First-principles data

According to r2SCAN with hybrid band edges, the 4H-SiC/a-Ta0.5Y0.5O1.45N0.36 interface (remark: a learned potential made the glass; this method failed a lab check: barrier for electrons) has a conduction band lineup (insulator measured from the semiconductor) of 0.014 eV. At the r2SCAN+rVV10 level, a Mo0.25W0.75S2/WSTe heterobilayer shows an E_bind of 18.26 meV/Å^2, a van der Waals gap of 3.676 angstrom and an interface dipole energy of 0.105 eV. According to r2SCAN+rVV10, a film of ZrSi2(010) (Cmcm) on Co2FeAl(100) (Fm-3m) has a work of separation per unit area of 4.94 J/m^2, a d_min (film–substrate) of 2.16 angstrom and an interfacial contact potential of 1.23 eV. According to HSE06 with spin–orbit coupling, the junction between GaAs and GeSn (3.125% Sn), pseudomorphic on Ge(110) (remark: this method failed a lab check: barrier for electrons) has a conduction band lineup (second layer measured from the first layer) of -0.076 eV.